{"compound": "orthorhombic Fe4CoIr7", "space_group": "Cmmm", "method": "DFT (r2SCAN)", "remark": "not the ground state", "calculated density [g/cm3]": 16.84, "average distance from each atom to its closest neighbor [Å]": 2.627, "unit cell dimension a [Å]": 5.351, "cell length b [Å]": 15.94, "lattice parameter c [Å]": 3.765, "average distance from Fe to its 12 nearest neighbors [Å]": 2.654}
{"compound": "orthorhombic MnCo5Ni4", "space_group": "Pmmm", "method": "DFT-PBEsol", "remark": "doubtful", "calculated density [g/cm3]": 9.378, "average distance from each atom to its closest neighbor [Å]": 2.423, "unit cell dimension a [Å]": 2.429, "cell length b [Å]": 3.499, "lattice parameter c [Å]": 12.17, "average distance from Co to its 12 nearest neighbors [Å]": 2.446}
{"compound": "monoclinic La3Al3TlSn2", "space_group": "Cm", "method": "DFT (r2SCAN)", "calculated density [g/cm3]": 6.344, "average distance from each atom to its closest neighbor [Å]": 2.838, "unit cell dimension a [Å]": 12.06, "cell length b [Å]": 4.550, "lattice parameter c [Å]": 9.139, "conventional unit cell angle β [°]": 101.3}
{"compound": "K4Au4Se7S", "space_group": "Imm2", "method": "hybrid DFT (HSE06)", "calculated density [g/cm3]": 5.609, "average distance from each atom to its closest neighbor [Å]": 2.705, "unit cell dimension a [Å]": 7.333, "cell length b [Å]": 11.09, "lattice parameter c [Å]": 11.13, "average distance from Se to its 2 nearest neighbors [Å]": 2.477}
{"compound": "orthorhombic La3Si2CO9F3", "space_group": "Amm2", "method": "DFT (r2SCAN)", "calculated density [g/cm3]": 4.803, "average distance from each atom to its closest neighbor [Å]": 1.773, "unit cell dimension a [Å]": 5.514, "cell length b [Å]": 13.15, "lattice parameter c [Å]": 6.541, "average distance from C to its 3 nearest neighbors [Å]": 1.296}
{"compound": "tetragonal Ni3Cd4", "space_group": "I4/mmm", "method": "DFT (r2SCAN)", "calculated density [g/cm3]": 9.475, "average distance from each atom to its closest neighbor [Å]": 2.681, "unit cell dimension a [Å]": 3.006, "lattice parameter c [Å]": 24.27, "average distance from Ni to its 12 nearest neighbors [Å]": 2.790}
{"compound": "Li2BaSiSTe2Se", "space_group": "Cm", "method": "DFT-PBEsol", "calculated density [g/cm3]": 4.318, "average distance from each atom to its closest neighbor [Å]": 2.507, "unit cell dimension a [Å]": 8.324, "cell length b [Å]": 10.51, "lattice parameter c [Å]": 6.344, "conventional unit cell angle β [°]": 130.9}
{"compound": "monoclinic Si5Ge3SnC", "space_group": "Cm", "method": "DFT (r2SCAN)", "calculated density [g/cm3]": 4.090, "average distance from each atom to its closest neighbor [Å]": 2.241, "unit cell dimension a [Å]": 12.62, "cell length b [Å]": 3.839, "lattice parameter c [Å]": 9.367, "conventional unit cell angle β [°]": 119.0}
{"compound": "trigonal Ba3Ta2TiO9", "space_group": "P-3m1", "method": "DFT (r2SCAN)", "calculated density [g/cm3]": 7.942, "average distance from each atom to its closest neighbor [Å]": 2.185, "unit cell dimension a [Å]": 5.751, "lattice parameter c [Å]": 7.049, "average distance from Ti to its 6 nearest neighbors [Å]": 2.048, "average distance from Ta to its 6 nearest neighbors [Å]": 2.027}
{"compound": "rhombohedral ordered Ba1.5Ca0.5Pt3Cu", "space_group": "R3m", "method": "DFT (r2SCAN)", "calculated density [g/cm3]": 11.99, "average distance from each atom to its closest neighbor [Å]": 2.851, "unit cell dimension a [Å]": 5.659, "lattice parameter c [Å]": 26.21, "average distance from Ca to its 16 nearest neighbors [Å]": 3.266, "average distance from Ba to its 16 nearest neighbors [Å]": 3.304}
{"compound": "Mo3Te2Se4", "space_group": "Cm", "method": "r2SCAN+D3(BJ)", "calculated density [g/cm3]": 7.154, "average distance from each atom to its closest neighbor [Å]": 2.569, "unit cell dimension a [Å]": 13.56, "cell length b [Å]": 3.383, "lattice parameter c [Å]": 10.31, "conventional unit cell angle β [°]": 122.6}
{"compound": "orthorhombic Ti5NbC2As2", "space_group": "Amm2", "method": "DFT (r2SCAN)", "calculated density [g/cm3]": 6.056, "average distance from each atom to its closest neighbor [Å]": 2.226, "unit cell dimension a [Å]": 8.176, "cell length b [Å]": 3.293, "lattice parameter c [Å]": 10.31, "average distance from Nb to its 2 nearest neighbors [Å]": 2.157}
{"compound": "rhombohedral Zr3S2Te4", "space_group": "R3", "method": "r2SCAN+D3(BJ)", "calculated density [g/cm3]": 5.468, "average distance from each atom to its closest neighbor [Å]": 2.704, "unit cell dimension a [Å]": 6.724, "lattice parameter c [Å]": 19.73, "average distance from Te to its 3 nearest neighbors [Å]": 2.910}
{"compound": "trigonal BaSr2Zr2PbO9", "space_group": "P3m1", "method": "hybrid DFT (HSE06)", "calculated density [g/cm3]": 6.412, "average distance from each atom to its closest neighbor [Å]": 2.235, "unit cell dimension a [Å]": 5.905, "lattice parameter c [Å]": 7.257, "average distance from Ba to its 12 nearest neighbors [Å]": 2.974, "average distance from Sr to its 12 nearest neighbors [Å]": 2.948}
{"compound": "monoclinic Tl6Cd2BiSb", "space_group": "Pm", "method": "DFT-PBEsol", "calculated density [g/cm3]": 10.73, "average distance from each atom to its closest neighbor [Å]": 3.270, "unit cell dimension a [Å]": 4.959, "cell length b [Å]": 4.882, "lattice parameter c [Å]": 11.65, "conventional unit cell angle β [°]": 102.1}
{"compound": "orthorhombic ordered Cs0.5Rb1.5GeCl3Br", "space_group": "Amm2", "method": "hybrid DFT (HSE06)", "calculated density [g/cm3]": 3.143, "average distance from each atom to its closest neighbor [Å]": 2.886, "unit cell dimension a [Å]": 7.457, "cell length b [Å]": 7.457, "lattice parameter c [Å]": 17.23, "average distance from Cs to its 9 nearest neighbors [Å]": 3.707}
{"compound": "Pb2SiGeO6", "space_group": "Fm-3m", "method": "DFT (r2SCAN)", "calculated density [g/cm3]": 9.419, "average distance from each atom to its closest neighbor [Å]": 2.014, "unit cell dimension a [Å]": 7.553, "average distance from Si to its 6 nearest neighbors [Å]": 1.836, "average distance from Ge to its 6 nearest neighbors [Å]": 1.940}
{"compound": "hexagonal Ca9TeSe2C9", "space_group": "P-62m", "method": "DFT (r2SCAN)", "calculated density [g/cm3]": 3.041, "average distance from each atom to its closest neighbor [Å]": 2.116, "unit cell dimension a [Å]": 7.131, "lattice parameter c [Å]": 9.353, "average distance from Se to its 6 nearest neighbors [Å]": 2.979, "average distance from Te to its 6 nearest neighbors [Å]": 3.090}
{"compound": "trigonal BaLa2Cu", "space_group": "P-3m1", "method": "DFT-PBEsol", "calculated density [g/cm3]": 5.540, "average distance from each atom to its closest neighbor [Å]": 3.175, "average distance from Cu to its 6 nearest neighbors [Å]": 2.894}
{"compound": "orthorhombic BaCaCdPBi", "space_group": "Cmc2_1", "method": "hybrid DFT (HSE06)", "calculated density [g/cm3]": 5.710, "average distance from each atom to its closest neighbor [Å]": 2.960, "unit cell dimension a [Å]": 4.545, "cell length b [Å]": 18.71, "lattice parameter c [Å]": 7.248, "average distance from P to its 8 nearest neighbors [Å]": 3.080}
{"compound": "TiPt5Au3", "space_group": "Imm2", "method": "DFT (r2SCAN)", "calculated density [g/cm3]": 18.73, "average distance from each atom to its closest neighbor [Å]": 2.745, "unit cell dimension a [Å]": 3.944, "cell length b [Å]": 8.528, "lattice parameter c [Å]": 8.506, "average distance from Pt to its 12 nearest neighbors [Å]": 2.827}
{"compound": "monoclinic LaLuW3O12", "space_group": "Cc", "method": "DFT (r2SCAN)", "calculated density [g/cm3]": 7.307, "average distance from each atom to its closest neighbor [Å]": 1.868, "unit cell dimension a [Å]": 7.735, "cell length b [Å]": 11.55, "lattice parameter c [Å]": 11.41, "conventional unit cell angle β [°]": 109.5}
{"compound": "BaSrBi4S12", "space_group": "C2/m", "method": "hybrid DFT (HSE06)", "calculated density [g/cm3]": 4.606, "average distance from each atom to its closest neighbor [Å]": 2.643, "unit cell dimension a [Å]": 15.07, "cell length b [Å]": 11.57, "lattice parameter c [Å]": 6.667, "conventional unit cell angle β [°]": 116.3}
{"compound": "monoclinic ordered Hf0.5Ti0.5NiSi0.75Ge0.25", "space_group": "Cm", "method": "hybrid DFT (HSE06)", "calculated density [g/cm3]": 7.773, "average distance from each atom to its closest neighbor [Å]": 2.404, "unit cell dimension a [Å]": 13.28, "cell length b [Å]": 3.991, "lattice parameter c [Å]": 6.911, "conventional unit cell angle β [°]": 99.99}
{"compound": "monoclinic InAlGaSe3", "space_group": "Cm", "method": "HSE06+D3", "calculated density [g/cm3]": 4.630, "average distance from each atom to its closest neighbor [Å]": 2.472, "unit cell dimension a [Å]": 17.18, "cell length b [Å]": 3.828, "lattice parameter c [Å]": 10.20, "conventional unit cell angle β [°]": 106.3}
{"compound": "rhombohedral Ba3SiS2O3", "space_group": "R3m", "method": "hybrid DFT (HSE06)", "calculated density [g/cm3]": 4.305, "average distance from each atom to its closest neighbor [Å]": 2.186, "unit cell dimension a [Å]": 8.286, "lattice parameter c [Å]": 10.75, "average nearest-neighbor distance for oxygen atoms [Å]": 1.641, "average nearest-neighbor distance for sulfur atoms [Å]": 2.581}
{"compound": "tetragonal Ge3O4", "space_group": "P4_2/mbc", "method": "DFT (r2SCAN)", "calculated density [g/cm3]": 5.119, "average distance from each atom to its closest neighbor [Å]": 1.918, "unit cell dimension a [Å]": 8.040, "lattice parameter c [Å]": 5.658, "average distance from Ge to its 3 nearest neighbors [Å]": 1.952}
{"compound": "AuInSe2", "space_group": "Fmm2", "method": "hybrid DFT (HSE06)", "calculated density [g/cm3]": 6.568, "average distance from each atom to its closest neighbor [Å]": 2.480, "average distance from Se to its 3 nearest neighbors [Å]": 2.575}
{"compound": "orthorhombic EuCuAuGe2", "space_group": "F222", "method": "DFT-PBEsol", "calculated density [g/cm3]": 9.961, "average distance from each atom to its closest neighbor [Å]": 2.634, "average distance from Cu to its 4 nearest neighbors [Å]": 2.524, "average distance from Au to its 4 nearest neighbors [Å]": 2.524}
{"compound": "Ba4La4Sb3As", "space_group": "Amm2", "method": "DFT (r2SCAN)", "calculated density [g/cm3]": 5.710, "average distance from each atom to its closest neighbor [Å]": 3.396, "unit cell dimension a [Å]": 7.009, "cell length b [Å]": 7.015, "lattice parameter c [Å]": 18.28, "average distance from Sb to its 9 nearest neighbors [Å]": 3.535}
{"compound": "orthorhombic Y4BS3", "space_group": "Cmmm", "method": "DFT (r2SCAN)", "calculated density [g/cm3]": 4.580, "average distance from each atom to its closest neighbor [Å]": 2.681, "unit cell dimension a [Å]": 7.860, "cell length b [Å]": 11.02, "lattice parameter c [Å]": 3.874, "average distance from S to its 6 nearest neighbors [Å]": 2.808}
{"compound": "monoclinic Co8B3C", "space_group": "C2/m", "method": "DFT (r2SCAN)", "calculated density [g/cm3]": 7.861, "average distance from each atom to its closest neighbor [Å]": 1.916, "unit cell dimension a [Å]": 7.713, "cell length b [Å]": 6.064, "lattice parameter c [Å]": 5.908, "conventional unit cell angle β [°]": 127.9}